Task: estimate the PBE0-D3(BJ)//ωB97X-D3(BJ) result for the gas-phase protolysis PtF6 + CH3CH(CH3)OH → Pt(CH3CH(CH3)O)F5 + HF (remark: the same calculation in ωB97M-V missed its lab check on transition metals' reaction enthalpies; a species has a lower, rearranged form; strong spin-orbit coupling is left out).
Answer: ΔH_rxn at 298 K -150.1 kJ/mol

Q: What does B2GP-PLYP-D3(BJ)//ωB97X-D3(BJ) give for the gas-phase ion-pair formation e⁻ + GeCl(NMe2)2 → GeCl(NMe2)⁻ + NMe2⁺ (rearranged) + e⁻ (remark: not checked against measurements)?
A: The thermochemical threshold Eth(0 K) is 6.19 eV.

Task: estimate the PBEsol result for a single Pb adatom on Pt(100) (remark: the same calculation in r2SCAN+rVV10 missed its lab check on metal adatoms).
Answer: ΔE_ads from the free atom (negative = exothermic) -5.686 eV

Q: What does LAK on r²SCAN geometries give for an In atom (bonded to 4 O and 1 H; to 5 O without the defect; 2.03 Å from the defect) at an O vacancy holding two H (charge +2; as one H on metal and a hydroxyl; the missing O was bonded to 2 In and 1 Zn; nearest metals Zn at 1.9 Å, In at 2.0 Å, In at 2.0 Å, In at 3.2 Å and Zn at 3.9 Å) in amorphous InZnO_x (In/Zn = 1/2) (remark: such values missed their lab check, which had only other elements; a learned potential made the glass)?
A: The C_Q (e²qQ/h) of ¹¹⁵In is -158 MHz.

Q: What does r2SCAN give for B migration by the interstitial mechanism in V2AlC [P63/mmc] (at the highest saddle for diffusion in three dimensions, B next to 2 C and 2 V)?
A: The q_Bader(B) is 0.82 e and the V_Bader(B) is 4.4 Å³.

Task: estimate the PBEsol on HSE06 geometries result for a defect pair of an O atom occupying a N lattice site and a Hf atom occupying a Si lattice site (ON–HfSi) in β-Si3N4 (charge 0, spin 1/2, on the N site with 3 Si at a mean 1.73 Å, about Cs symmetry, nucleus: Si with 1 O at 1.70 Å and 3 N at 1.70 to 1.71 Å, 3.29 Å from the atom with the most spin) (remark: this charge is never the stable one).
Answer: integrated spin magnetization in the atom's Voronoi volume 0.005 electrons

Q: What does r²SCAN+rVV10//rev-vdW-DF2 give for Nb(CH3)3Cl2 on Si-terminated NbSi2(10-12) with 9.8 H atoms per nm² preadsorbed (slab area 1.53 × 10⁻¹⁴ cm² per cell) (remark: the same calculation in rev-vdW-DF2 missed its lab check on clean surfaces; the layer rearranges into a higher form than its reference, and a lower one may exist)?
A: The surface binding energy of the adsorbate, Eb (negative if bound) is -0.74 eV and the adsorption energy penalty vs. the clean surface (positive = weaker binding) is 0.94 eV.

Q: What does RPBE on rescaled PBEsol geometries give for the A step (close-packed, with a square microfacet) on the (111) surface of Co [Fm-3m] (unreconstructed, one layer high, from the vicinal (112) surface with terraces 5.7 Å wide) (remark: the same calculation in r2SCAN+rVV10 missed its lab check)?
A: The ledge formation energy per edge repeat unit is 420 meV and the step formation energy β per unit length is 167.2 meV/Å.